Simulation summary

Crystal; Symmetry; Theory; Remark; Mixing enthalpy with respect to I4̄2m Cu₂ZnSnS₄ and I4̄2m Ag₂ZnSnS₄ [meV per atom]
CuAgZnSnS4; I-4; revTPSS; doubtful: it includes the strain energy of another functional's geometry; 4.778